Calculated properties

NaRaIrH6 [F-43m], neutral Ra vacancy, 36-atom cell; DFT (r2SCAN); mean outward NN displacement Δr around the defect: 0.081 Å; largest displacement magnitude among host-lattice atoms: 0.081 Å
Sc3Si5 [P1], neutral Si vacancy (6-fold site), 32-atom cell; v2-sregTM; DOS near E_F (about ±0.4 eV): 0.366 states/eV per atom
Ta3NbP4 [Cm]; DFT (PBEsol); enthalpy of formation: -0.76 eV per atom
BrCl2MnRb [#140], neutral vacancy on the Br sublattice (V(Br)), periodic cell with 30 atoms; DFT (PBEsol); calculated largest energy gap near the Fermi level: 2.039 eV; calculated HOMO-LUMO gap: 0.000 eV
AgBO2 [#15], (001) facet, 3.8 Å thick film; hybrid DFT (HSE06); mean nearest-neighbour distance: 1.521 Å; geometric slab thickness excluding atomic radii: 2.928 Å; minimum atomic pair distance r_min: 1.283 Å
CaO2 [#33]; hybrid DFT (HSE06); cell volume per atom: 12.6 Å3/atom
orthorhombic BaSi2, Mn incorporated on the Si sublattice (Mn(Si)) (site 2 of 3), 1 of 16 replaced; r2SCAN+rVV10; total magnetization of the cell: 5 μB; highest spin magnetic moment among all atomic sites: 4.041 μB
Co4FeNi6Pt [#71]; PET-OMat-S (machine-learned potential); bulk modulus K: 195 GPa
Cd5HgO6 [C2/m]; DFT-LDA (remark: doubtful); DOS near E_F (about ±0.4 eV): 0.293 states/eV per atom
YTi2Fe9 [R-3m], neutral Fe vacancy (6-fold site), 36-atom cell, from the pure elements; PET-OMat-S (machine-learned potential) (remark: doubtful: a label or description may not fit the structure that was computed); defect formation energy: 2.01 eV
Ba2FeO6Ti [#225]; r2SCAN+rVV10; DOS near E_F (about ±0.4 eV): 0.165 states/eV per atom; spin polarization near the Fermi level: 89.97 %; highest spin magnetic moment among all atomic sites: 3.447 μB
Fe2HfSi2 [#57], (010) facet, 6.9 Å thick film; DFT (PBEsol) (remark: doubtful); surface energy γ: 2.65 J m⁻²
CsIrO4Rb2 [#119]; hybrid DFT (HSE06) (remark: doubtful); calculated largest energy gap near the Fermi level: 1.572 eV
F3FrPb [#161], In incorporated on the Pb sublattice (In(Pb)), 1 of 6 replaced; SCAN; total magnetization of the cell: 1 μB; highest spin magnetic moment among all atomic sites: 0.393 μB
Sc2Ir3Rh3B4 [P2/m], Ru substituting for Ir (site 1 of 2), 1 in 6; DFT (r2SCAN); substitutional energy: 0.01 eV
Al2BGaN4 [#82]; hybrid DFT (HSE06) (remark: doubtful: it includes the strain energy of another functional's geometry); enthalpy of formation: -1.02 eV per atom
SiO2 [Ibam]; DFT (r2SCAN); electron effective mass m*: 0.50 mₑ; vs experiment: SiO2 (amorphous): electron mass = 0.5 m_e (film, tunnelling effective mass, thermally grown thin oxide, Fowler-Nordheim tunnelling)
GeS2 [Fdd2], (100) surface, 9.2 Å film; WC; electron affinity (EA): 3.80 eV
Fe4GaZn [#12], (110) facet, 3.5 Å thick film; SevenNet-0 (machine-learned potential) (remark: doubtful); surface energy γ: 2.55 J m⁻²
AgCsMgS2 [#67], neutral S-on-Ag antisite (S(Ag)), periodic cell with 30 atoms; DFT (r2SCAN); mean outward NN displacement Δr around the defect: 0.101 Å; largest displacement magnitude among host-lattice atoms: 0.186 Å
Ag2AlPd3 [#12], Pb incorporated on the Al sublattice (Pb(Al)), 1 of 6 replaced; mBEEF; DOS near E_F (about ±0.4 eV): 0.272 states/eV per atom
SrPSe3 [P21/c], S substituting for Se (site 2 of 3), 1 in 24; DFT (PBEsol); substitutional energy: -0.28 eV
Mg7Sn [#139], Al incorporated on the Sn sublattice (Al(Sn)), 1 of 9 replaced; DFT (r2SCAN); cell parameter a: 4.453 Å; cell length c: 18.09 Å; mean distance between the dopant and its 12 nearest neighbours: 3.098 Å; volumetric strain based on volume per atom: -0.499 %
Ge3N4 [#159]; HISS; calculated largest energy gap near the Fermi level: 5.076 eV; calculated HOMO-LUMO gap: 5.076 eV